r²SCAN+D4, from the optical spectrum gives NiAs-type TiSe an ω$_p$,intra of 2.15 eV. r²SCAN, from the optical spectrum gives TiWRe2 (Fm-3m) an ω$_p$,intra of 3.92 eV. r²SCAN, from the optical spectrum predicts that PdBa$_2$ (R$\bar{3}$m, rhombohedral) has an ω$_p$,intra of 2.37 eV. r²SCAN, from the optical spectrum gives Y$_4$BaLi$_2$Te$_6$ (P3m1, trigonal) an ω$_p$,intra of 2.07 eV. r²SCAN, from the optical spectrum gives Ca4Ti2Ta3N9 (P-3m1) an ω$_p$,intra of 4.67 eV. r²SCAN, from the optical spectrum predicts that PtSrSb (P$\bar{6}$m2, hexagonal) has an ω$_p$,intra of 4.78 eV. r²SCAN, from the optical spectrum gives Zr$_{12}$CrAlN$_{16}$ (P4/mmm, tetragonal) an ω$_p$,intra of 5.00 eV. r²SCAN, from the optical spectrum predicts that Bi$_4$AgBa$_3$O$_{12}$ (Im$\bar{3}$m, cubic) has an ω$_p$,intra of 3.94 eV. r²SCAN+rVV10, from the optical spectrum gives Bi$_2$Sr$_3$Br$_2$ (P4/nmm, tetragonal) an ω$_p$,intra of 3.49 eV. r²SCAN, from the optical spectrum gives In$_6$SnO$_{14}$H$_7$ (P1, triclinic) (wavelength: 633, thickness: 10) an ω$_p$,intra of 2.61 eV. r²SCAN, from the optical spectrum predicts that Ca3YO4 (Cmmm) has an ω$_p$,intra of 4.11 eV. r²SCAN+rVV10, from the optical spectrum predicts that SiC$_3$ (Pnnm, orthorhombic) has an ω$_p$,intra of 3.96 eV.